First-principles data

[DFT-PBEsol] MgCu5 in R32, neutral Cu vacancy (next to 10 Cu and 2 Mg), 24-atom cell, Mg-rich: E_f = 1.16 eV
[DFT-PBEsol] HfTiMnRh in P4mm, neutral Hf vacancy, 32-atom cell, from the pure elements: E_f = 3.74 eV
[DFT-r2SCAN] CuNi4Zr in F-43m, neutral vacancy on the Ni sublattice, 24-atom supercell, elemental reference states: E_f = 1.72 eV
[r²SCAN+SOC] Cu3SbTe4 in I-42m, neutral Cu-on-Sb antisite, 40-atom cell, from the pure elements (remark: doubtful: it includes the strain energy of another functional's geometry): E_f = 0.24 eV
[DFT-r2SCAN] As2Ga7P3Sb2 in Cm, neutral vacancy on the Ga sublattice (next to 4 Sb), 42-atom supercell, elemental reference states: E_f = 1.06 eV
[r²SCAN+rVV10] Ru3Si2V in P4/mmm, neutral Ru-on-Si antisite defect, 24-atom supercell, elemental reference states (remark: doubtful: it includes the strain energy of another functional's geometry): E_f = 2.67 eV
[DFT (LDA)] In3Sn in Pm-3m, neutral C interstitial, 32-atom cell, In-rich growth conditions (remark: doubtful: it includes the strain energy of another functional's geometry): E_f = 2.83 eV
[r²SCAN+D3(BJ)-ATM] AuIn3Sr2 in Cm, neutral vacancy on the Au sublattice, 24-atom supercell, elemental reference states: E_f = 1.83 eV
[PET-OMat-S (machine-learned potential)] Ca4Ti4O11 in Pm, neutral Li interstitial, 38-atom cell, from the pure elements: E_f = 1.09 eV
[PET-OMat-S (machine-learned potential)] Sc8C3Se4O in R-3m, neutral Sc vacancy (next to 2 C and 1 O), 32-atom cell, from the pure elements: E_f = 3.30 eV
[DFT-HSE06] AuCaZn3 in C2/c, neutral vacancy on the Ca sublattice, 30-atom supercell, elemental reference states (remark: doubtful: it includes the strain energy of another functional's geometry): E_f = 2.10 eV
[PET-OMat-S (machine-learned potential)] Li2UN2 in P-3m1, neutral Li-on-U antisite, 30-atom cell, from the pure elements: E_f = -0.41 eV